Simulation summary

Crystal  Space group  Theory  ΔH$_{f}$ [eV/atom]
WTi  P3m1, no. 156  PET-OMAD-S (machine-learned potential)  0.3